Computed values

With r2SCAN+rVV10, we obtain for Ba6AgN2 in C2/m a field gradient Vzz (Ag) of -5.87 ×10²¹ V/m², a field gradient's asymmetry (Ag) of 0.64, a field gradient Vzz (N) of 1.13 ×10²¹ V/m², a field gradient's asymmetry (N) of 0.92, a quadrupole coupling size (N) of 0.558 MHz and a highest NQR line (N) of 0.547 MHz. With r2SCAN, we obtain for MnPd3Pt2 in Cmmm a field gradient Vzz (Pt) of 1.21 ×10²¹ V/m² and a field gradient's asymmetry (Pt) of 0.26. With r2SCAN, we obtain for SrPtAl in Pnma a field gradient Vzz (Pt) of 18.1 ×10²¹ V/m² and a field gradient's asymmetry (Pt) of 0.41. Calculations on Sr3Ag2Au in Cmmm with r2SCAN yield a field gradient Vzz (Au) of -2.92 ×10²¹ V/m², a field gradient's asymmetry (Au) of 0.91, a quadrupole coupling size (Au) of 38.7 MHz and a highest NQR line (Au) of 21.9 MHz. With r2SCAN, we obtain for TiNiPdAu in I-4m2 a field gradient Vzz (Au) of -19.1 ×10²¹ V/m², a field gradient's asymmetry (Au) of 0.00, a quadrupole coupling size (Au) of 253 MHz and a highest NQR line (Au) of 126 MHz. Calculations on BaAu2AsSe4 in I222 with r2SCAN+rVV10 yield a field gradient Vzz (Au) of -38.0 ×10²¹ V/m² and a field gradient's asymmetry (Au) of 0.08. Calculations on Ba4GaBi in C2/c with r2SCAN yield a field gradient Vzz (Ga) of 9.35 ×10²¹ V/m², a field gradient's asymmetry (Ga) of 0.08, a quadrupole coupling size (Ga) of 38.6 MHz, a highest NQR line (Ga) of 19.3 MHz, a field gradient Vzz (Bi) of 17.4 ×10²¹ V/m² and a field gradient's asymmetry (Bi) of 0.33. With r2SCAN, we obtain for CrNi2Ir2 in Immm a field gradient Vzz (Ir) of -7.42 ×10²¹ V/m², a field gradient's asymmetry (Ir) of 0.55, a quadrupole coupling size (Ir) of 146 MHz and a highest NQR line (Ir) of 76.7 MHz.